Computed values

Formula, Space group, Case, Method, Result
FeCa6N5, "P6_3/mcm, No. 193", "point defect Cu_i^{×}, 24-site supercell", AM05, density of states within about 0.4 eV of the Fermi level 0.289 states/eV per atom; spin polarisation near the Fermi level 19.04 %; net spin moment of the cell 5 μB; largest spin moment on one atom 1.786 μB
AlGa3Rh4La2, "P-4m2, No. 115", "point defect V_Rh^{×} (site 3 of 3), 30-site supercell", HSE06, density of states within about 0.4 eV of the Fermi level 0.447 states/eV per atom
Pd3Ti2(010) surface, "Cmcm, No. 63", t_film = 9.4 Å, optPBE-vdW, density of states within about 0.4 eV of the Fermi level 1.011 states/eV per atom
Ag4Sn2Se5, R-3m, -, BLYP, density of states within about 0.4 eV of the Fermi level 0.473 states/eV per atom
Heusler Co2FeGe, -, "point defect Ag_Co, 1 in every 16 substituted", r²SCAN+rVV10, density of states within about 0.4 eV of the Fermi level 0.306 states/eV per atom; spin polarisation near the Fermi level -1.42 %; net spin moment of the cell 46.06 μB; largest spin moment on one atom 3.142 μB
Al6AgIn5Ti4, "Fmmm, No. 69", -, r2SCAN, density of states within about 0.4 eV of the Fermi level 0.481 states/eV per atom; energy of mixing from Ti2Ag3Al3 and Ti2In3Al3 in the Pmmm structure -51.7 meV/atom
Sn2Zr3Sc, "P-4m2, No. 115", "point defect Sb_Sn, 1 in every 8 substituted", LDA, density of states within about 0.4 eV of the Fermi level 0.911 states/eV per atom
Nb3Si2, "P4/mbm, No. 127", "point defect Mn_Si, 1 in every 12 substituted", rVV10, density of states within about 0.4 eV of the Fermi level 0.582 states/eV per atom; spin polarisation near the Fermi level -6.07 %; net spin moment of the cell 1.589 μB; largest spin moment on one atom 1.681 μB